We ran GGA-PBEsol on wurtzite GaSb (under biaxial strain of +3.6% in the (0001) plane, other dimensions fixed) and found that its mean distance to the nearest neighbour is 2.691 Å, its shortest distance from Sb to its first shell of neighbours is 2.691 Å and its longest distance from Sb to its first shell of neighbours is 2.715 Å.

When orthorhombic BaTeSe (Fmmm) (under biaxial strain of +1% in the (010) plane, other dimensions fixed) is calculated with GGA-PBEsol, the mean distance to the nearest neighbour is 2.893 Å, the shortest distance from Te to its first shell of neighbours is 2.767 Å and the longest distance from Te to its first shell of neighbours is 2.767 Å.

When TaMoSTe3 (P3m1) (+2.25% shear strain between [1-100] and [0001]) is calculated with rev-vdW-DF2, the mean distance to the nearest neighbour is 2.656 Å, the shortest distance from S to its first shell of neighbours is 2.474 Å and the longest distance from S to its first shell of neighbours is 2.484 Å.

We ran r²SCAN on SiSn (Cm) (+1.5% uniaxial strain along [010], other dimensions held) and found that its mean distance to the nearest neighbour is 2.503 Å, its shortest distance from Sn to its first shell of neighbours is 2.607 Å and its longest distance from Sn to its first shell of neighbours is 2.830 Å.

We ran GGA-PBEsol on trigonal AlScN2 (P3m1) (using the GaAlN2 cell parameters) and found that its mean distance to the nearest neighbour is 1.871 Å and its mean distance from the Sc site to its 4 nearest neighbours is 1.978 Å.

When monoclinic PtTi3Si4 (Pm) (under biaxial strain of +2% in the (001) plane, other dimensions fixed) is calculated with GGA-PBEsol, the mean distance to the nearest neighbour is 2.504 Å, the shortest distance from Si to its first shell of neighbours is 2.467 Å and the longest distance from Si to its first shell of neighbours is 2.787 Å.

We ran GGA-PBE on rhombohedral MgGeO3 (R-3) (using the MgTiO3 cell parameters) and found that its mean distance to the nearest neighbour is 1.951 Å and its mean distance from the Ge site to its 3 nearest neighbours is 1.920 Å.

When rhombohedral TiSi3O8 (R3m) (under +1.12% shear between [0001] and [1-100]) is calculated with LDA, the mean distance to the nearest neighbour is 1.622 Å, the shortest distance from Si to its first shell of neighbours is 1.598 Å and the longest distance from Si to its first shell of neighbours is 1.626 Å.

When PbSi4Ge5 (I-4m2) (+2% biaxial strain in the (001) plane, other dimensions held) is calculated with r²SCAN, the mean distance to the nearest neighbour is 2.475 Å, the shortest distance from Si to its first shell of neighbours is 2.445 Å and the longest distance from Si to its first shell of neighbours is 2.462 Å.

We ran r²SCAN on monoclinic MoWN (P2/m) (under +3% shear between [010] and [100]) and found that its mean distance to the nearest neighbour is 2.147 Å, its shortest distance from W to its first shell of neighbours is 2.138 Å and its longest distance from W to its first shell of neighbours is 2.156 Å.

When LuAlO3 (R32) (on the lattice of GaAlO3) is calculated with GGA-PBEsol, the mean distance to the nearest neighbour is 1.873 Å and the mean distance from the Lu site to its 6 nearest neighbours is 2.081 Å.

When cubic Zr3HfC4 (P-43m) (using the HfSn3C4 cell parameters) is calculated with GGA-PBE, the mean distance to the nearest neighbour is 2.196 Å and the mean distance from the Zr site to its 4 nearest neighbours is 2.203 Å.